Computed values

We ran an independent-particle absorption spectrum (r²SCAN, shifted to HSE06's gap) on rhombohedral Hg6(PF6)Te4F3 in R3, no. 146 and found that its birefringence at 589 nm is 0.015, its refractive index at 589 nm is 2.12 and its computed height of the onset of absorption above the band gap is 0.23 eV.

We ran an independent-particle absorption spectrum (r²SCAN+rVV10, shifted to HSE06's gap) on NaSbSe2 in C2/c and found that its birefringence at 589 nm is 0.535, its refractive index at 589 nm is 3.71 and its computed height of the onset of absorption above the band gap is 0.32 eV.

When rhombohedral ordered Hf0.5Zr0.5OSe in R3m, no. 160 is calculated with an independent-particle absorption spectrum (r²SCAN, shifted to HSE06's gap), the birefringence at 589 nm is 0.319, the refractive index at 589 nm is 2.86 and the computed height of the onset of absorption above the band gap is 0.27 eV.

We ran r²SCAN+rVV10 on monoclinic CsPdPtSe3 (cesium palladium platinum selenide) in C2/m, no. 12 (gap: own, wavelength: 589, thickness: 500) and found that its birefringence at 589 nm is 0.388.

When hexagonal Ca2AgPCl2 in P63/mmc, no. 194 is calculated with an independent-particle absorption spectrum (r²SCAN+rVV10, shifted to HSE06's gap), the birefringence at 589 nm is 0.518, the refractive index at 589 nm is 2.58 and the computed height of the onset of absorption above the band gap is 0.00 eV.

We ran an independent-particle absorption spectrum (r²SCAN, shifted to HSE06's gap) on monoclinic AcTeBr in P21/c, no. 14 and found that its birefringence at 589 nm is 0.240, its refractive index at 589 nm is 2.42 and its computed height of the onset of absorption above the band gap is 0.05 eV.

When orthorhombic NaCaTaSe2S2 in Pnma, no. 62 is calculated with an independent-particle absorption spectrum (r²SCAN+rVV10, shifted to HSE06's gap), the birefringence at 589 nm is 0.017, the refractive index at 589 nm is 2.39 and the computed height of the onset of absorption above the band gap is 0.11 eV.

When Tc4O11F6 in P-1 is calculated with an independent-particle absorption spectrum (r²SCAN+rVV10, shifted to HSE06's gap), the birefringence at 589 nm is 0.433, the refractive index at 589 nm is 2.41 and the computed height of the onset of absorption above the band gap is 0.04 eV.

We ran an independent-particle absorption spectrum (r²SCAN+rVV10, shifted to HSE06's gap) on CaC2-type BaO2 and found that its birefringence at 589 nm is 0.144, its refractive index at 589 nm is 1.85 and its computed height of the onset of absorption above the band gap is 1.53 eV. When it is measured, the refractive index is 1.85 (at 589 nm, greatest principal value).

We ran an independent-particle absorption spectrum (r²SCAN+rVV10, shifted to HSE06's gap) on orthorhombic RbIBr2 in Pnma, no. 62 and found that its birefringence at 589 nm is 0.928, its refractive index at 589 nm is 2.29 and its computed height of the onset of absorption above the band gap is 0.03 eV.

We ran an independent-particle absorption spectrum (r²SCAN+rVV10, shifted to HSE06's gap) on monoclinic GeS in C2/m, no. 12 and found that its birefringence at 589 nm is 0.894, its refractive index at 589 nm is 3.23 and its computed height of the onset of absorption above the band gap is 0.65 eV. Experimentally, GeS (Pnma) has a refractive index of 3.267 (at 589 nm).

We ran an independent-particle absorption spectrum (r²SCAN, shifted to HSE06's gap) on Nb2O5 in P2/m and found that its birefringence at 589 nm is 0.410, its refractive index at 589 nm is 2.46 and its computed height of the onset of absorption above the band gap is 0.98 eV. As measured, Nb2O5 (B, C2/c) has a refractive index of 2.64 (at 632.8 nm).

We ran an independent-particle absorption spectrum (r²SCAN+rVV10, shifted to HSE06's gap) on monoclinic Li8Ta2O5F4 in P2/m, no. 10 and found that its birefringence at 589 nm is 0.639, its refractive index at 589 nm is 2.23 and its computed height of the onset of absorption above the band gap is 0.00 eV.

We ran an independent-particle absorption spectrum (r²SCAN+rVV10, shifted to HSE06's gap) on orthorhombic Na4TiS4 (sodium titanium sulfide) in Pnma, no. 62 and found that its birefringence at 589 nm is 0.048, its refractive index at 589 nm is 2.17 and its computed height of the onset of absorption above the band gap is 0.06 eV.

We ran an independent-particle absorption spectrum (r²SCAN+rVV10, shifted to HSE06's gap) on monoclinic SrSbS2F in P21/m, no. 11 and found that its birefringence at 589 nm is 1.275, its refractive index at 589 nm is 3.19 and its computed height of the onset of absorption above the band gap is 0.00 eV.

We ran r2SCAN on Na2NiSe2 in Cmc21 (gap: own, wavelength: 589, thickness: 500) and found that its birefringence at 589 nm is 1.992.